DFT results

Formula  Space group  Functional  ΔEf [eV atom⁻¹]
Hg3As2Se6  I-43m  r2SCAN+rVV10  -0.18
Cu2MoO4  P-1  r2SCAN+U  -1.32
LiCu4B9C12N9I5  P1  r2SCAN+rVV10  -0.70
CaPrNiAlO6  R3  r²SCAN  -2.70